Computed values

When YLu3Si4 (Cm) is calculated with PBEsol, the K0 is 101 GPa. When Sc3HfCu2 (P4/mmm, #123) is calculated with PET-OMat-S (machine-learned potential), the K0 is 82 GPa. We ran SevenNet-l3i5 (machine-learned potential) on Ta5Fe (P4/mmm, #123) and found that its K0 is 221 GPa. When HfNbCSn (P-3m1, #164) is calculated with PBEsol, the K0 is 162 GPa. We ran PET-OMAD-S (machine-learned potential) on Ta6Ru5Rh (C2/m, #12) and found that its K0 is 257 GPa. We ran SevenNet-l3i5 (machine-learned potential) on Zr2Zn3Al2Sn (F222) and found that its K0 is 93 GPa. When Mn2Fe5Ni7 (P4/mmm, #123) is calculated with PBEsol, the K0 is 206 GPa. When MoCu4Ni3 (Pmm2) is calculated with PBEsol, the K0 is 199 GPa. We ran PBEsol on CoPtPdNi (I-4m2, #119) and found that its K0 is 233 GPa. When HgP2 (Pna2_1, #33) is calculated with PBEsol, the K0 is 66 GPa. When Sr2ZnO2I2 (I4/mmm, #139) is calculated with MACE-MPA-0+D3(BJ) (machine-learned potential), the K0 is 35 GPa. We ran PET-OMat-S (machine-learned potential) on Sc4IrCu2In (R-3m, #166) and found that its K0 is 94 GPa.